amorphous InGaZnO₄ capped with amorphous Al₂O₃, O atom (bonded to 1 H at 0.96 Å, 1 Ga at 2.07 Å, 1 In at 2.21 Å and 1 Zn at 2.29 Å; bonded to the added H; 0.9 Å into the amorphous InGaZnO4 from the interface) at an O vacancy with added H (charge +3; 0.4 Å into the amorphous InGaZnO4 from the interface) in a stack / PBEsol ΔSCF on HSE06 geometries (remark: atoms' shifts narrowly missed their lab check; one small model of the interface; includes a wider rearrangement of the stack; an unsure alignment; atoms move off their sites; the passivant doesn't stay bonded at the defect) / O 1s core-electron binding energy shift (ΔCEBE), zeroed at the interior average of the amorphous InGaZnO₄ film without the defect 2.01 eV / O 1s ΔBE (initial-state part, ref. mean BE inside a-InGaZnO₄ without the defect) 1.23 eV / final-state contribution to the O 1s core-level shift relative to the mean line inside defect-free amorphous InGaZnO₄ 0.78 eV
hydroxylated α-cristobalite SiO₂(101) (single silanols, 4.9 OH/nm²), reaction La-O-H* + AlMe3 → La-O-AlMe2* + CH4 (next cycle's ligand exchange; following O-H* + LaCp3 → O-La(C5H5)2* + CpH and then O-La(C5H5)2* + H2O → O-La(C5H5)(OH)* + CpH and then O-La(C5H5)(OH)* + H2O → O-La(OH)2* + CpH; the grafted La is bonded to two O and two OH of the surface), cell area 1.63 nm² / r2SCAN+rVV10 (remark: the starting surface has a lower form) / TS bond length of the new H-C bond 1.46 angstrom / TS bond length of the new Al-O bond 1.80 angstrom / saddle-point distance R(O···H) of the bond broken in the reaction 1.23 angstrom / saddle-point distance R(Al···C) of the bond broken in the reaction 2.14 angstrom / transition-state ν_imag (lower bound) 1250 cm-1
rutile tin dioxide (space group P4₂/mnm), aluminum–aluminum complex (Al_Sn–Al_Sn), charge 0, spin 1, about C1 symmetry, nucleus: Sn with 6 O at 2.02 to 2.26 Å, 4.86 Å from the atom with the most spin / HSE06 (remark: the isotropic part lacks core polarization) / principal ¹¹⁹Sn hyperfine coupling constant of smallest magnitude 46.9 MHz / ¹¹⁹Sn hyperfine A-tensor eigenvalue with the second-largest absolute value 49.2 MHz / A(¹¹⁹Sn) principal value (largest in magnitude) 55.8 MHz
β-Si₃N₄(0001) (6.0 NH₂, 6.0 NH per nm²) after NH₂ → Cl exchange at 6.0 per nm², one impact of a neutral 25 eV Ar atom, normal incidence, aim point 0.1 Å from the highest-lying Si, line–atom distances 1.00 Å (Cl, 1.7 Å above top) and 0.10 Å (Si, 0.1 Å below top), 0 K slab, depth = distance below the highest host atom, negative when above / r2SCAN molecular dynamics (remark: one trajectory, not a mean) / instantaneous depth of the bombarding particle 1.2 fs into the trajectory -5.25 angstrom / instantaneous depth of the bombarding particle 7.1 fs into the trajectory -4.60 angstrom / instantaneous depth of the bombarding particle 13 fs into the trajectory -3.96 angstrom / instantaneous depth of the bombarding particle 19 fs into the trajectory -3.34 angstrom / instantaneous depth of the bombarding particle 24.2 fs into the trajectory -2.90 angstrom / instantaneous depth of the bombarding particle 27.1 fs into the trajectory -2.70 angstrom
gas-phase dissociative ionization e⁻ + Zr(OMe)4(OMe2) → Zr(OMe)3(OMe2)⁺ + OCH3 + 2 e⁻ / B2GP-PLYP-D3(BJ)//ωB97X-D3(BJ) (remark: not checked against measurements) / thermodynamic energy threshold E_thr at 0 K 9.02 eV
Mg-doped InAlP₂ (P-4m2, 3.12% of In sites substituted, 3.4×10²⁰ cm⁻³), ordered alloy supercell, periodic charge-neutral doping, pristine r2SCAN lattice constants, SOC not included / LAK on r2SCAN geometries (remark: not checked against measurements) / number of free holes per dopant atom 1
shorted FeCAP made of (001)-oriented Pca21 ZrO₂ and Mo(110) electrodes, 8 cation planes thick, bcc Mo strained to fit the film, abrupt single-domain model, polarization counted from cubic fluorite, with 1 O removed for each outermost cation at its top interface, polarized away from the top interface / r2SCAN+rVV10 (remark: not checked against measurements) / out-of-plane polarization change ΔPz from cubic fluorite to the film-center structure at zero field 55.6 μC/cm2 / electric flux density D at mid-thickness of the film 56.1 μC/cm2 / out-of-plane strain at the film center relative to bulk with the same in-plane lattice parameters -0.2 % / bulk value of the average out-of-plane cation–anion polar shift 0.29 angstrom
orthorhombic perovskite lead zirconate (space group Pbam), substitutional iron impurity at the zirconium site (Fe_Zr) / r2SCAN with HSE06 band edges (remark: a further charge may be stable; a charge may not be stable; this method missed its lab check) / lowest stable charge state q -4 e
monoclinic arsenic triselenide (space group P2₁/c), nickel at an interstitial site (Niᵢ), using elemental reference phases for the atomic chemical potentials / r2SCAN+rVV10 with HSE06 band edges (remark: a lower state may be missing; not checked against measurements) / energy of defect formation with the Fermi level at the gap centre 0.25 eV / energetically most favorable charge state, Fermi level halfway between VBM and CBM 0.00 e
amorphous InZnO_x (In/Zn = 2/1), In atom (with a share of the trapped electrons; neighbours O at 2.16, 2.17 and 2.19 Å; H at 1.91 Å; nearest metal In at 2.91 Å; 1.56 Å from the defect) at an O vacancy with one H 2.5 Å away (charge -1; as H on metal; the missing O was bonded to 4 In; the metals nearest to the vacant site are In at 1.6 Å, In at 1.9 Å, In at 2.4 Å, In at 2.6 Å and Zn at 3.6 Å) / r2SCAN ΔSCF (remark: not checked against measurements; a learned potential made the glass; it may ionize in a larger cell; metals trap two of the electrons, and in HSE06 such forms are almost never as stable as charge +1; without the cell's charged background, about 0.2 eV higher per unit of positive charge) / core-electron binding energy shift ΔCEBE of In 3d from the In mean in the defect-free film -0.42 eV
cubic HfN (hafnium nitride) (space group Fm3̄m), one I atom captured by the Hf monovacancy, I coordination: 6 N + 12 Hf / r2SCAN+rVV10 on rescaled r2SCAN geometries (remark: not checked against measurements; the lowest interstitial has a host atom off its site, which may take a high barrier to reach; the small cell strains the interstitial, raising its energy) / interstitial I–vacancy binding energy without zero-point correction (positive = attractive) 7.23 eV / trapping energy of interstitial iodine at the vacancy (positive if trapping is favourable, including r2SCAN zero-point energy) 7.24 eV
orthorhombic Hf0.5Zr0.5O2 between TiN(111) electrodes, Zr atom (bonded to 7 O at 2.02 to 2.41 Å; 4.0 Å from the defect's centre; 2.7 Å into the orthorhombic Hf0.5Zr0.5O2 from the electrode's outer plane that the polarization points towards) at Cl on O's site (1.6 Å into the orthorhombic Hf0.5Zr0.5O2 from the electrode's outer plane that the polarization points towards) in a stack / LAK ΔSCF on r2SCAN geometries (remark: atoms' shifts narrowly missed their lab check; one small model of the interface; includes a wider rearrangement of the stack; atoms move off their sites; the stack's own moments are left out; without the defect, a final state screened by an electron from the metal, up to 1 eV under the poorly screened one; a final state screened by an electron from the metal, up to 1 eV under the poorly screened one) / ΔBE (Zr 3d, same atom, with defect minus without) -0.02 eV
monoclinic zirconia, substitutional scandium impurity at the zirconium site (Sc_Zr), charge +1, spin 1, about C1 symmetry, nucleus: O with 1 Sc at 2.19 Å and 2 Zr at 2.19 to 2.30 Å, 2.73 Å from the atom with the most spin / HSE06 (remark: a lower, rearranged state exists) / ¹⁷O A-tensor eigenvalue of smallest magnitude 28.5 MHz / ¹⁷O A-tensor eigenvalue of intermediate magnitude 36.8 MHz / ¹⁷O HFC principal value Aii (greatest in magnitude) -143 MHz / core-polarization contribution to the ¹⁷O isotropic hyperfine coupling constant 53.2 MHz
the second transition state in the aqueous cleavage of the Si-O bond of SiF3-OSi(OH)3 (a cluster model of SiO2) by OH⁻, 6 further explicit waters, etchant at 1 mol/L, associative path; at this point: 2 H transfers / B3LYP-D4/C-PCM / Si–O(leaving group) distance 1.638 angstrom / imag. freq. (abs. value) 786 cm-1
polar orthorhombic (Pca21) Hf0.5Zr0.5O2 with Se on 6.25% of the anion sites, stress-free, one quasi-random Hf16Zr16O60Se4 cell / HSE06 (remark: not checked against measurements) / theoretical bandgap energy (counting any defect levels) 2.9 eV
c-CCHCH(O)CHCH/Ir(100) / r2SCAN+rVV10//rev-vdW-DF2 (remark: the same calculation in rev-vdW-DF2 missed its lab check) / ΔEf (vs. H₂O(g), CH₄(g), H₂(g)) 5.35 eV
tetragonal TiO₂ (titanium dioxide) (space group P4₂/mnm), rutile-type, (001)[010] shear, all other stress components relaxed / RPBE (remark: past the first instability in r2SCAN) / shear component of the Cauchy stress at an imposed shear strain of 3.5% 3.87 GPa / shear component of the Cauchy stress at an imposed shear strain of 7% 7.71 GPa / shear component of the Cauchy stress at an imposed shear strain of 10.5% 11.5 GPa / shear component of the Cauchy stress at an imposed shear strain of 14% 15.3 GPa / shear component of the Cauchy stress at an imposed shear strain of 17.5% 18.8 GPa / shear component of the Cauchy stress at an imposed shear strain of 21% 22.3 GPa
the gas-phase oxidative addition Rh(EtCp) + HI → RhH(EtCp)I / CCSD(T)//ωB97X-D3(BJ) (remark: the same calculation in ωB97M-V missed its lab check on transition metals' reaction enthalpies) / ΔH_rxn at 298 K -270.8 kJ/mol
amorphous InGaO_x (In/Ga = 2/1), Ga atom (bonded to 4 O; 3.68 Å from the defect) at interstitial H (charge +1; as a hydroxyl; nearest metals In at 2.5 Å, In at 2.7 Å, Ga at 2.7 Å, In at 2.7 Å and In at 2.9 Å) / HSE06 on r2SCAN geometries (remark: such values missed their lab check; a learned potential made the glass) / gallium-71 quadrupolar coupling C_Q 24.6 MHz
Ge (germanium), substitutional platinum impurity (Pt_Ge), at the measured lattice, charge -1, spin 1/2, about Cs symmetry, nucleus: Ge with 4 Ge at 2.45 Å, 6.2 Å from the atom with the most spin, mean of 2 alike / PBEsol on HSE06 geometries (remark: not a gapped ground state in this method; sensitive to the k-mesh; rough, as it's sensitive to the k-mesh; the isotropic part lacks core polarization) / ⁷³Ge Fermi contact hyperfine interaction -8.67 MHz / anisotropic ⁷³Ge hyperfine coupling constant b (A∥ = a + 2b) -1.01 MHz
H-capped Si₀.₅Ge₀.₅(100)-(2×1) surface (one H per dimer atom) to which 6.5 O per nm² have been added, recoil ejection of SiO from the surface, outward normal kick, whole SiO moiety with shared ligands, anchored by 1 Si-Ge, 2 Si-O and 1 O-Si bonds, Si 2.45 Å below the highest atom, 1.22 nm² cell, 0 K / r2SCAN (remark: on a coarse k-mesh that may miss the band edges) / theoretical initial band gap of the slab (before the kick) 1.89 eV
amorphous InGaO_x (In/Ga = 1/1), O atom (bonded to 1 In and 3 Ga; 2.63 Å from the defect) at an O vacancy holding one H (charge +1; as H on metal; the missing O was bonded to 2 In and 2 Ga; nearest metals Ga at 2.1 Å, In at 2.2 Å, Ga at 2.4 Å, In at 2.9 Å and In at 3.4 Å) / r2SCAN (remark: such values missed their lab check; a learned potential made the glass; the structure isn't a minimum in HSE06) / nuclear quadrupole coupling constant C_Q of ¹⁷O 2.34 MHz / η (EFG) 0.43
polar orthorhombic (Pca21) HfO2 with Sc on 12.5% of the cation sites and Mo on 6.25% of the cation sites, stress-free, one quasi-random Hf26Sc4Mo2O64 cell, uniform polarization reversal through the tetragonal structure / r2SCAN+rVV10 (remark: not checked against measurements; the tetragonal structure is distorted) / activation barrier for ferroelectric switching 53.0 meV per formula unit / energy of the switched state relative to the initial state, with the dopant sites unchanged 2.2 meV per formula unit / half of the polarisation reversal 2P_s along the c-axis 50.6 μC/cm2
hexagonal WC (tungsten carbide) (space group P6̄m2), freestanding (0001) thin film (t = 0.71 nm), conduction along [11̄00] at 300 K, ordered array of 6.8 chlorine adatoms per nm² on the upper face of 5 atomic layers ending in tungsten on both sides / RPBE on rescaled r2SCAN geometries (remark: not checked against measurements; the adsorbed atoms are so close that they probably repel and overlap) / ballistic conductance per unit width G/W 5.37 G₀/nm / ballistic Landauer conductance per cross-sectional area G/A 0.583 ×10¹⁵ S/m² / (G_bal/A)/(G_bal/A)_bulk 2.12 / conductivity relative to bulk at the same constant relaxation time 1.37 / ballistic conductance normalized to the clean-film value in the same crystallographic direction 1.04
hydroxylated wurtzite ZnO(0001), with 5.6 bridging OH per nm², etch step *Zn + *OH + HF(g) + H2O(g) → *Zn-F + H2O(g) + H2O(g) (HF turning OH into H2O, with H2O as the proton's relay), 1.08 nm² cell / HSE06-D3(BJ)//r2SCAN+rVV10 (remark: not checked against measurements; a higher saddle may lie on the way; other bonds change too; the polar slab has an unscreened field; the saddle covers only a later part of the step; the saddle covers only part of the step) / transition-state energy relative to the adsorbed products 0.55 eV
reaction Cu(dmap)2* → Cu(dmap)* + dmap* on Al-terminated θ-CuAl2(001) precovered with 2.7 C2H5 per nm², 1.83 nm² cell, dmap: 1-dimethylamino-2-propoxide / rev-vdW-DF2 (remark: this method missed its lab check on clean surfaces' barriers; the saddle has no imaginary mode on a rigid slab; the surface itself rearranges; the clean surface's value is doubtful) / ETS(covered) − ETS(clean), both relative to the gas phase -0.05 eV
BN (boron nitride), B PKA, h-BN structure, bonded to 3 N, 192-atom cell, 0 K, r2SCAN+rVV10 lattice parameters, PKA direction [0.82 0.18 -1 0.92] in four-index notation, 69° off-bond, 0.7 Å impact parameter on the B atom 4.3 Å ahead / r2SCAN molecular dynamics (remark: not checked against measurements; run without spin, though a magnetic state lies lower) / stored energy E_stored of the relaxed displacement damage from a primary knock-on atom of 35.7 eV 15.69 eV
monoclinic InGaZnO₄ (IGZO) (space group P2/m), gallium–vacancy complex (Ga_Zn–V_Zn), ordered cation arrangement, net magnetization 1 μB (q = 0), 0 μB (q = -1) / HISS + one-dimensional multiphonon theory with HSE06 coupling (remark: one charge is never the lowest (negative U); from an extrapolated curve; near or past the s-wave limit, so it only shows fast capture; such values missed their lab check badly, and real capture can be far faster) / hole capture cross-section σp at 300 K via direct multiphonon emission, defect charge q = -1 before capture 8.2e-14 cm²
theta-alumina, gallium–vacancy complex (Ga_Al–V_O), charge -1, spin 1/2, on the Al site with 4 O at a mean 1.77 Å and the O site with 3 Al at a mean 1.79 Å, about C1 symmetry, nucleus: Al with 5 O at 1.89 to 2.05 Å, with the most spin / PBEsol on HSE06 geometries (remark: the isotropic part lacks core polarization) / isotropic component of the aluminum-27 hyperfine interaction 621 MHz / axial part b of the aluminum-27 hyperfine interaction (A∥ = A_iso + 2b) 18.3 MHz
FSG dielectric (SiOF) with [F] = 7 at.% (Si₃₆F₈O₆₈), reaction Si-O + H2S → Si-SH + H-O of one molecule with one Si-O bond, lowest value found among bonds of this type / PBE0-D3(BJ) on r2SCAN+rVV10 geometries (remark: barely checked against measurements; the glass is a bond-switching model; probably about 0.2 eV too low, to judge by coupled cluster on molecules) / E(TS) − E(free molecule) − E(empty glass) 1.25 eV
the reaction Si2H6* → 2 SiH3* on Ni-terminated δ-Ni2Si(100) (axes b < a < c) precovered with 2.9 PF3 per nm², 1.05 nm² cell / optB88-vdW//rev-vdW-DF2 (remark: the same calculation in rev-vdW-DF2 missed its lab check on clean surfaces' barriers; the layer rearranges into a higher form than its reference, and a lower one may exist; the barrier may be too high, as the path starts above the reactants' lowest state; the saddle has no imaginary mode on a rigid slab; the barrier may be too low, as DFT didn't follow the whole path; an earlier saddle may be higher) / reverse reaction barrier with respect to separately adsorbed products 1.33 eV
gas-phase ion-pair formation e⁻ + Ti(SiMe3)(OMe)3 → Ti(SiMe3)(OMe)2⁺ (rearranged) + OCH3⁻ + e⁻ / PBE0-D3(BJ)//ωB97X-D3(BJ) (remark: not checked against measurements) / thermodynamic energy threshold E_thr at 0 K 8.81 eV